crystal	space group	case	experimental value	method	remark	result
Nb2C (niobium carbide)	-	slab cut parallel to the (010) plane, t ≈ 8 Å, outermost Nb atoms replaced with Ti	-	rev-vdW-DF2	-	electronic density of states near the Fermi level (within about 0.2 eV) 0.750 states/eV per atom
intermetallic AgCu2Al2	P4/mbm, #127	(100) slab, slab thickness = 10.7 Å	-	LDA	doubtful: it includes the strain energy of another functional's geometry	surface energy 1.41 J/m²
LaGa2Al2	I4/mmm	Lu substituting for La, 1 in 9	-	GGA-PBEsol	-	substitution energy E_sub 1.17 eV
NiAg2Sr2O2Se2	I4/mmm, #139	Sr_{i}^× center, simulation box of 36 atoms	-	HSE	doubtful: the run may have ended in a false, metastable or unconverged electronic or spin state	M_tot per cell 2 Bohr magnetons; maximum spin magnetic moment on a single atom 1.180 Bohr magnetons
Sc4CP2	Pbam	(100) surface, 12.9 Å film	-	HSE	-	electronic density of states near the Fermi level (within about 0.2 eV) 0.533 states/eV per atom
ZrTiV2N4 (zirconium titanium vanadium nitride)	R3m, #160	-	-	HSE	-	formation energy -1.37 eV/atom
intermetallic Pt4Ni5	-	slab cut parallel to the (100) plane, approximately 8 Å thick, {110} in cubic notation, with iron replacing the outermost nickel	-	HSE	doubtful: the cells may be in different spin or electronic states, so their differences needn't come from the stated change	electronic density of states near the Fermi level (within about 0.2 eV) 0.318 states/eV per atom; near-EF spin polarization -18.72 %; maximum spin magnetic moment on a single atom 3.605 Bohr magnetons
Pt2Sn2S7Te	Cm, #8	-	-	B3LYP	-	calculated largest gap near EF 1.618 eV; calculated energy separation between the highest filled and lowest empty states 1.618 eV
intermetallic TbHg	Pm-3m, #221	(110) slab, slab thickness = 5.2 Å	-	GGA-PBEsol	-	magnetic moment 2.94 μB per atom
SnY4PTe2	P2/m, #10	V_{Te}^× center (site 1 of 2), simulation box of 32 atoms	-	BEEF-vdW	-	electronic density of states near the Fermi level (within about 0.4 eV) 0.421 states/eV per atom
AgCd2GaS4	I-42m	-	AgCd2GaS4 (orthorhombic, Pmn21): optical gap 2.15 eV (300 K)	HSE	-	calculated largest gap near EF 2.101 eV; calculated energy separation between the highest filled and lowest empty states 2.101 eV
InGeTe3	R-3, #148	two-dimensional crystal, 2L	-	MACE-MPA-0+D3(BJ) (machine-learned potential)	-	energy of cleavage 0.44 J/m²
intermetallic SrPd3Au2	P6/mmm, #191	Au_{Pd}^× center, pure-element reservoirs, 36-atom supercell	-	GGA-PBEsol	-	formation energy E_f -0.24 eV
Ga3AlS4F4	P3m1, #156	-	-	PBEsol+D3(BJ)	-	directionally averaged hole effective mass (harmonic mean) 1.851 m0
BaMgS2	Pnma	(100) surface, 3.6 Å film	-	HSE	-	surface energy 0.54 J/m²
intermetallic TaWMo	-	slab cut parallel to the (100) plane, t ≈ 13 Å, outermost Mo atoms replaced with Ti	-	GGA-PBEsol	-	mean nearest-neighbor separation 2.681 Å; distance between the outermost atomic planes 11.17 Å; substituent–host NN distance in the slab 2.662 Å